First-principles data

Calculations on a neutral Zr monovacancy (site 1 of 2) in Mo1 Ru2 Si3 Zr3 (#8) (27-atom simulation cell) with DFT-HSE06 yield a DOS near E_F (about ±0.4 eV) of 0.344 states/eV per atom. With DFT-HSE06, we obtain for a neutral Zn vacancy (site 3 of 3) in Ba2Pt3PdZn4 (P-4m2) (30-atom cell) a DOS near E_F (about ±0.4 eV) of 0.245 states/eV per atom. With DFT-r2SCAN, we obtain for Ge at the Al position (site 1 of 3) in Al10 Cu4 Ru1 (#139) (substituted fraction x = 1/20) a DOS near E_F (about ±0.4 eV) of 0.344 states/eV per atom. Calculations on Sn substituting for Si in Ti2CSi (P63/mmc) (1 in 8) with DFT (LDA) yield a DOS near E_F (about ±0.4 eV) of 0.386 states/eV per atom. Calculations on Cd substituting for Al in CaZn4Al2 (I4/mmm) (1 in 8) with DFT-r2SCAN yield a DOS near E_F (about ±0.4 eV) of 0.342 states/eV per atom. With DFT-PBEsol, we obtain for Al at the Sn position (next to 3 Ge and 1 Sn) in Ge3 Si2 Sn3 (#6) (substituted fraction x = 1/12) a DOS near E_F (about ±0.4 eV) of 0.143 states/eV per atom. With DFT-PBEsol, we obtain for a neutral Si monovacancy (next to 5 Si, 1 V and 4 W) in Si10 V1 W4 (#69) (45-atom simulation cell) a DOS near E_F (about ±0.4 eV) of 0.335 states/eV per atom. Calculations on Fe2 Ga1 Ni1 (#123) with DFT-HSE06 yield a DOS near E_F (about ±0.4 eV) of 0.340 states/eV per atom, a spin polarization near the Fermi level of -25.85 % and a highest spin magnetic moment among all atomic sites of 3.171 μ_B.